ZrO2, tetragonal, S.G. P42/nmc, cation sites 6.25% La and 3.12% W, zero pressure, one Zr29La2WO64 SQS | r²SCAN+rVV10 | calculated density: 6.244 g/cm3 | effective frequency of the polar lattice vibrations: 223 cm-1
cation–anion codoped Pca2₁ ZrO2 (Sc on 3.12% of cation sites, F on 1.56% of anion sites), zero pressure, one Zr31ScO63F SQS | r²SCAN+rVV10 | calculated density: 5.972 g/cm3 | effective frequency of the polar lattice vibrations: 308 cm-1
wurtzite-type AlN with iron substituted on 4.17% of the cation sites, zero pressure, one Al46Fe2N48 SQS | r²SCAN+rVV10 | calculated density: 3.360 g/cm3 | effective frequency of polar phonons polarized perpendicular to c: 672 cm-1 | effective polar phonon frequency parallel to c: 617 cm-1
NbSi2 [#180], anti-site disordering, long-range atomic order 0.90, ordered limit 1, random limit 0 | DFT-PBEsol | theoretical density: 5.65 g/cm3 | volume change relative to the perfect crystal with the same number of lattice sites (uncertainty at least 0.5 percentage points): 1.2 %